DFT results

With r2SCAN+rVV10, we obtain for a Ge2Te3(0001) slab (space group P-31m) (top layer 3 Te, then Ge) an outer atoms move out from slab middle (Te) of -0.01 Å.